{"formula": "hexagonal La2O3", "sg": "P-3m1", "case": "Ge on La's site next to Si on La's site, charge -1, spin 1/2, about C1 symmetry, nucleus: O with 1 Ge at 1.95 Å and 3 La at 2.40 to 2.43 Å, 1.95 Å from the atom with the most spin", "xc": "DD-PBE0 on HSE06 geometries", "remark": "this charge is never the stable one", "isotropic ¹⁷O hyperfine coupling a [MHz]": -3.52, "axial ¹⁷O hyperfine coupling b (A∥ = a + 2b) [MHz]": -7.85, "quadrupole coupling eQVzz/h of ¹⁷O [MHz]": -3.08, "net spin on the atom (in its Voronoi cell) [electrons]": 0.060}
{"formula": "ferroelectric orthorhombic hafnium dioxide", "case": "indium substitutional on hafnium, charge +1, spin 1, about C1 symmetry, nucleus: O with 3 Hf at 2.06 to 2.15 Å, 2.73 Å from the atom with the most spin", "xc": "DD-PBE0 on HSE06 geometries", "remark": "a lower, rearranged state exists; the electron may be partly the host's own", "isotropic ¹⁷O hyperfine coupling a [MHz]": -2.94, "axial ¹⁷O hyperfine coupling b (A∥ = a + 2b) [MHz]": -4.14, "quadrupole coupling eQVzz/h of ¹⁷O [MHz]": 1.01, "net spin on the atom (in its Voronoi cell) [electrons]": 0.046}
{"formula": "bixbyite In2O3", "sg": "Ia-3", "case": "Mg on In's site next to Mo on In's site, charge +1, spin 1/2, on the In site with 6 O at a mean 2.18 Å and the In site with 6 O at a mean 2.19 Å, about C1 symmetry, nucleus: O with 1 Mo at 1.94 Å and 3 In at 2.29 to 2.32 Å, 1.94 Å from the atom with the most spin", "xc": "DD-PBE0 on HSE06 geometries", "isotropic ¹⁷O hyperfine coupling a [MHz]": -3.66, "axial ¹⁷O hyperfine coupling b (A∥ = a + 2b) [MHz]": -7.34, "quadrupole coupling eQVzz/h of ¹⁷O [MHz]": 2.75, "net spin on the atom (in its Voronoi cell) [electrons]": 0.047}
{"formula": "tetragonal strontium titanium oxide", "case": "rhodium substitutional on titanium, charge 0, spin 1/2, about C1 symmetry, nucleus: O with 1 Rh at 1.93 Å, 1 Ti at 2.02 Å and 3 Sr at 2.65 to 2.75 Å, 1.93 Å from the atom with the most spin", "xc": "DD-PBE0 on HSE06 geometries", "remark": "some of the distortion may be the host's own", "isotropic ¹⁷O hyperfine coupling a [MHz]": -6.52, "axial ¹⁷O hyperfine coupling b (A∥ = a + 2b) [MHz]": -17.9, "quadrupole coupling eQVzz/h of ¹⁷O [MHz]": -5.33, "net spin on the atom (in its Voronoi cell) [electrons]": 0.109}
{"formula": "monoclinic ZrO2", "sg": "P21/c", "case": "La on Zr's site next to Y on Zr's site, charge -1, spin 1/2, about C1 symmetry, nucleus: O with 1 Zr at 2.08 Å, 1 O at 2.14 Å, 1 Y at 2.17 Å and 1 La at 2.31 Å, with the most spin", "xc": "hybrid DFT (HSE06)", "remark": "this charge is never the stable one", "isotropic ¹⁷O hyperfine coupling a [MHz]": -54.5, "axial ¹⁷O hyperfine coupling b (A∥ = a + 2b) [MHz]": -87.9, "quadrupole coupling eQVzz/h of ¹⁷O [MHz]": -9.56, "field-gradient asymmetry η": 0.20, "net spin on the atom (in its Voronoi cell) [electrons]": 0.539, "net s spin on the atom (in its PAW sphere) [electrons]": 0.010}
{"formula": "rutile germanium oxide", "case": "cobalt substitutional on germanium, charge 0, spin 1/2, about D2h symmetry, nucleus: O with 2 Ge at 1.86 to 1.91 Å and 1 Co at 1.87 Å, 1.87 Å from the atom with the most spin, mean of 4 alike", "xc": "DD-PBE0 on HSE06 geometries", "isotropic ¹⁷O hyperfine coupling a [MHz]": -1.05, "axial ¹⁷O hyperfine coupling b (A∥ = a + 2b) [MHz]": 6.44, "quadrupole coupling eQVzz/h of ¹⁷O [MHz]": 8.83, "net spin on the atom (in its Voronoi cell) [electrons]": -0.009}
{"formula": "sapphire (aluminium oxide)", "case": "yttrium–nitrogen defect pair (Y_Al–N_O), charge 0, spin 1/2, about C1 symmetry, nucleus: O with 4 Al at 1.86 to 1.98 Å, 2.63 Å from the atom with the most spin", "xc": "DD-PBE0 on HSE06 geometries", "isotropic ¹⁷O hyperfine coupling a [MHz]": -13.7, "axial ¹⁷O hyperfine coupling b (A∥ = a + 2b) [MHz]": -5.21, "quadrupole coupling eQVzz/h of ¹⁷O [MHz]": 2.29, "net spin on the atom (in its Voronoi cell) [electrons]": 0.029}
{"formula": "rock-salt magnesia", "case": "scandium–boron defect pair (Sc_Mg–B_Mg), charge -1, spin 1/2, about Cs symmetry, nucleus: O with 5 Mg at 2.05 to 2.21 Å and 1 Sc at 2.13 Å, 2.96 Å from the atom with the most spin", "xc": "hybrid DFT (HSE06)", "isotropic ¹⁷O hyperfine coupling a [MHz]": -16.9, "axial ¹⁷O hyperfine coupling b (A∥ = a + 2b) [MHz]": -4.33, "quadrupole coupling eQVzz/h of ¹⁷O [MHz]": -1.25, "field-gradient asymmetry η": 0.38, "net spin on the atom (in its Voronoi cell) [electrons]": 0.032, "net s spin on the atom (in its PAW sphere) [electrons]": 0.002}
{"formula": "alpha-quartz silicon dioxide", "sg": "P3₂21, no. 154", "case": "tin–gallium defect pair (Sn_Si–Ga_Si), charge 0, spin 1/2, about C1 symmetry, nucleus: O with 1 Ga at 1.98 Å and 1 Sn at 2.00 Å, with the most spin", "xc": "DD-PBE0 on HSE06 geometries", "isotropic ¹⁷O hyperfine coupling a [MHz]": -56.3, "axial ¹⁷O hyperfine coupling b (A∥ = a + 2b) [MHz]": -138, "quadrupole coupling eQVzz/h of ¹⁷O [MHz]": -14.6, "net spin on the atom (in its Voronoi cell) [electrons]": 0.962}
{"formula": "hafnon (hafnium orthosilicate)", "case": "boron–boron defect pair (B_Si–B_Si), charge -1, spin 1/2, about C1 symmetry, nucleus: O with 1 B at 1.45 Å and 2 Hf at 2.13 to 2.23 Å, 2.51 Å from the atom with the most spin", "xc": "hybrid DFT (HSE06)", "remark": "this charge is never the stable one", "isotropic ¹⁷O hyperfine coupling a [MHz]": -2.94, "axial ¹⁷O hyperfine coupling b (A∥ = a + 2b) [MHz]": -6.50, "quadrupole coupling eQVzz/h of ¹⁷O [MHz]": -4.03, "field-gradient asymmetry η": 0.51, "net spin on the atom (in its Voronoi cell) [electrons]": 0.035, "net s spin on the atom (in its PAW sphere) [electrons]": 0.001}
{"formula": "ZrSiO4", "sg": "I41/amd", "case": "F on O's site next to a vacancy of Zr, charge 0, spin 1/2, about C1 symmetry, nucleus: O with 1 Si at 1.69 Å and 1 Zr at 2.41 Å, with the most spin", "xc": "DD-PBE0 on HSE06 geometries", "remark": "this charge is never the stable one", "isotropic ¹⁷O hyperfine coupling a [MHz]": -40.4, "axial ¹⁷O hyperfine coupling b (A∥ = a + 2b) [MHz]": -132, "quadrupole coupling eQVzz/h of ¹⁷O [MHz]": -15.0, "net spin on the atom (in its Voronoi cell) [electrons]": 0.900}
{"formula": "HfZrO4", "sg": "Pc", "case": "La on Zr's site next to Sr on Hf's site, polar orthorhombic phase, Hf and Zr in alternate (001) planes, charge 0, spin 1/2, about C1 symmetry, nucleus: O with 2 Zr at 2.06 to 2.13 Å and 1 Hf at 2.15 Å, 2.75 Å from the atom with the most spin", "xc": "PBEsol on HSE06 geometries", "remark": "the defect's images may have set the spin's place", "isotropic ¹⁷O hyperfine coupling a [MHz]": -3.03, "axial ¹⁷O hyperfine coupling b (A∥ = a + 2b) [MHz]": -6.87, "quadrupole coupling eQVzz/h of ¹⁷O [MHz]": 0.83, "net spin on the atom (in its Voronoi cell) [electrons]": 0.043}